{"formula": "V_O–N complex near the a-Al₂O₃/a-InGa₃Zn₂O₈ interface", "case": "within non-crystalline InGa₃Zn₂O₈, 1.1 Å from interface no. 1", "xc": "r2SCAN", "remark": "one site in one model; not checked against measurements", "binding energy (positive if bound) relative to a free N atom (charge 0 before and after) [eV]": 4.59}
{"formula": "V_O–N complex near the a-HfO₂/a-InGaZn₄O₇ interface", "case": "within non-crystalline InGaZn₄O₇, 2.7 Å from interface no. 1", "xc": "HSE06", "remark": "one site in one model; includes a wider rearrangement of the stack; a lower structure may be missing; not checked against measurements", "binding energy (positive if bound) relative to a free N atom (charge +2 before and after) [eV]": 2.04, "binding energy (positive if bound) relative to a free N atom (Fermi level at the VBM of amorphous InGaZn4O7) [eV]": 3.51, "binding energy (positive if bound) relative to a free N atom (Fermi level at mid-gap of amorphous InGaZn4O7) [eV]": 2.27, "binding energy (positive if bound) relative to a free N atom (Fermi level at the CBM of amorphous InGaZn4O7) [eV]": 3.86}